Computed values

gallium monophosphide (F-43m), tensile axis ∥ [100], all other σij = 0; r²SCAN; length of the most stretched Ga–P bond at 27.5% tensile strain 2.536 Å; length of the most stretched Ga–P bond at 30% tensile strain 2.556 Å; length of the most stretched Ga–P bond at 32.5% tensile strain 2.575 Å; length of the most stretched Ga–P bond at 35% tensile strain 2.593 Å; length of the most stretched Ga–P bond at 37.5% tensile strain 2.608 Å